Crystal & Symmetry & System & Method & Remark & Substitution energy [eV] \\
\hline
ordered SrMg0.8Zn0.2 & #123 & gallium replacing zinc, on 1 of 4 sublattice sites & HSE06 hybrid DFT & doubtful: it includes the strain energy of another functional's geometry & -0.55 \\
F6In2Ti & #12 & chlorine replacing fluorine (site 1 of 2), on 1 of 18 sublattice sites & HSE06 hybrid DFT & doubtful: it includes the strain energy of another functional's geometry & 2.39 \\
B1 NSc & - & palladium replacing scandium, on 1 of 16 sublattice sites & vdW-DF & doubtful: it includes the strain energy of another functional's geometry & 6.29 \\
stannite-type CoCu2Se4Sn & - & lead replacing copper, on 1 of 8 sublattice sites & MACE-MPA-0 (machine-learned potential) & - & 0.43 \\